First-principles data

compound	system	method	remark	adsorption Gibbs free energy ΔG<sub>ads</sub>(T, p) at T = 200 °C and p = 10 Pa, harmonic approximation [eV]	adsorption Gibbs free energy ΔG<sub>ads</sub>(T, p) at T = 300 °C and p = 10 Pa, harmonic approximation [eV]	adsorption Gibbs free energy ΔG<sub>ads</sub>(T, p) at T = 400 °C and p = 10 Pa, harmonic approximation [eV]
AlClF<sub>2</sub> on the Al-terminated (10-11) surface of Ni<sub>2</sub>Al<sub>3</sub>	-	RPBE//rev-vdW-DF2	the same calculation in rev-vdW-DF2 missed its lab check on binding energies	-0.70	-0.44	-0.18
Al(Me-amd)Cl2 adsorbed on Al/Cu-terminated θ-CuAl2(101)	Me-amd: N,N'-dimethylacetamidinate	optB88-vdW//rev-vdW-DF2	the same calculation in rev-vdW-DF2 missed its lab check on binding energies; some starts fell apart, so it may be short-lived	-0.10	0.20	0.50